DFT results

r²SCAN predicts that Bi1 C2 Zr3 (P6_3/mmc) has a ρλ product along the least favorable axis of 47.9 ×10⁻¹⁶ Ω m².
r²SCAN gives Mg4Pd3Ag (R-3m) a ρλ product along the least favorable axis of 9.67 ×10⁻¹⁶ Ω m².
r²SCAN gives B4 Ba1 La3 O12 (R32) a ρλ product along the least favorable axis of 72.5 ×10⁻¹⁶ Ω m² and a transport spin polarization of -99 %.
r²SCAN predicts that Sc4GeAs2S (P2/m) has a ρλ product along the least favorable axis of 62.3 ×10⁻¹⁶ Ω m².
r²SCAN gives Pd14InGa (P4/mmm) a ρλ product along the least favorable axis of 10.5 ×10⁻¹⁶ Ω m².
r²SCAN predicts that primitive tetragonal DyRh4B4 has a ρλ product along the least favorable axis of 17.1 ×10⁻¹⁶ Ω m².
r²SCAN predicts that Pt1 Si1 Yb1 (Pnma) has a ρλ product along the least favorable axis of 30.0 ×10⁻¹⁶ Ω m².
r²SCAN predicts that Ag1 Hf2 Nb1 (P4/mmm) has a ρλ product along the least favorable axis of 13.2 ×10⁻¹⁶ Ω m².
r²SCAN predicts that In1 Nb1 Zr2 (P4/mmm) has a ρλ product along the least favorable axis of 17.4 ×10⁻¹⁶ Ω m².
r²SCAN predicts that Lu5 Pb3 (P6_3/mcm) has a ρλ product along the least favorable axis of 58.0 ×10⁻¹⁶ Ω m².
r2SCAN+rVV10 predicts that Cr3 K1 Mn2 Te8 (C2/m) has a ρλ product along the least favorable axis of 80.6 ×10⁻¹⁶ Ω m² and a transport spin polarization of 84 %.
r²SCAN gives tetragonal CePdAl3 a ρλ product along the least favorable axis of 19.9 ×10⁻¹⁶ Ω m².